DFT results

TiNbCu4 (space group Amm2) by PET-OMAD-S (machine-learned potential) -> compression modulus 153 GPa
aluminum orthoniobate (AlNbO4) (space group Pbcn), N replacing O (next to 1 Al and 2 Nb), 1 out of 32 by PBE -> net spin magnetization integrated over the cell 1 Bohr magnetons, maximum local spin moment 0.877 Bohr magnetons
ordered Ga0.75Al0.25As (space group P3m1), Hg replacing Al, 1 out of 4 by RPBE (remark: doubtful: it includes the strain energy of another functional's geometry) -> substitution energy 1.54 eV
Al2CS (11-20) surface (space group R3m), 8.7 Å thick by HSE06@PBE -> computed E_g 1.40 eV
Ta3VO10 (space group Pm) by PBEsol -> formation energy from the elements -2.72 eV atom⁻¹
aurous iodide (AuI) (space group P42/ncm), two-dimensional structure, thickness 1 layer by HSEsol -> computed E_g 2.61 eV
AsP, (11-20) film, about 9 Å thick, with Ge for the outermost As by PBEsol -> mean density of states in a window of roughly ±0.2 eV centred on E_F 0.539 states/eV per atom
white tin (elemental tin), (110) slab, 8.2 Å thick by PBE -> E_vac − E_F 4.35 eV; vs observed: Sn (I41/amd): work function 4.39 eV (approximate, photoelectric threshold)
ordered Hg0.5Mg0.5Se0.5Te0.5 (11-20) surface (space group R3m), 9.0 Å thick by PBE -> computed E_g 1.41 eV
palladium (Pd), (001) slab, 9.8 Å thick by SevenNet-0 (machine-learned potential) -> surface energy γ 1.24 J m⁻²; vs observed: Pd (fcc, Fm-3m): mean surface energy 2.1 J/m²
ordered Nb0.5Ta0.5C (space group P4/mmm) by PBEsol -> mean density of states in a window of roughly ±0.2 eV centred on E_F 0.341 states/eV per atom, average band velocity magnitude at E_F 8.587 10⁵ m/s
TiWTa4Al18 (space group Cmmm) by PBEsol -> density 6.468 g/cm3, mean distance to the closest neighbouring atom 2.686 angstrom, unit-cell parameter a 8.471 angstrom, b 16.18 angstrom, c 5.398 angstrom, average distance d_avg from Ti to the 12 nearest atoms 2.789 angstrom
ordered In0.25Ga0.75Sb0.25P0.75 (space group R3m) by PBE -> density 4.593 g/cm3, mean distance to the closest neighbouring atom 2.471 angstrom, unit-cell parameter a 8.209 angstrom, c 10.01 angstrom, average distance d_avg from In to the 4 nearest atoms 2.609 angstrom, average distance d_avg from Ga to the 4 nearest atoms 2.481 angstrom
Cs2AuCuO2 (010) surface (space group C2/m), 5.8 Å thick by PBEsol+U (remark: doubtful: it includes the strain energy of another functional's geometry) -> surface energy γ 0.26 J m⁻²
rock-salt ZrC (space group Fm-3m), (110) surface, 6.7 Å film by PBE -> surface energy γ 3.11 J m⁻²; vs observed: ZrC (Fm-3m): mean surface energy 0.9 J/m²
lithium caesium sulphate (CsLiSO4) (space group P63), neutral O vacancy (5-fold site), 28-atom supercell, referenced to the pure elements by r²SCAN+D3(BJ) (remark: doubtful: it includes the strain energy of another functional's geometry) -> E_form 3.43 eV
boron monophosphide (BP) (space group P63/mmc), C replacing P, 1 out of 18 by rev-vdW-DF2 -> unit-cell parameter a 3.182 angstrom, c 7.126 angstrom, average distance from the impurity site to the 3 nearest atoms 1.571 angstrom, ΔV/V (per-atom volumes) -1.245 %
LaAgAl3 (space group I4mm), Sn replacing Al (5-fold site), 1 out of 27 by PBE+D3(BJ) (remark: doubtful: it includes the strain energy of another functional's geometry) -> substitution energy 0.00 eV
ordered AlSe0.75S0.25 (space group P3m1), Sn replacing Al (site 3 of 4), 1 out of 16 by PBE+D3 -> computed largest energy gap near the Fermi level 1.036 eV, computed HOMO-LUMO energy gap ΔE_HL 0.000 eV
TiGeO4 (010) surface (space group Cmmm), 9.8 Å thick by PBE -> computed E_g 0.73 eV
ScAgS2 (space group R3m), (11-20) surface, 7.4 Å film by HSE06 -> CBM depth below vacuum 3.49 eV
Hf4Al2CN (space group P-3m1) by PBE -> mean density of states in a window of roughly ±0.2 eV centred on E_F 0.358 states/eV per atom
LaAu2Sn (space group Fm-3m), (110) surface, 10.3 Å film by PBE -> mean density of states in a window of roughly ±0.2 eV centred on E_F 0.504 states/eV per atom
VCrP2Se8 (space group C2), two-dimensional structure, thickness 1 layer by r²SCAN+rVV10 -> cleaving energy 0.28 J m⁻²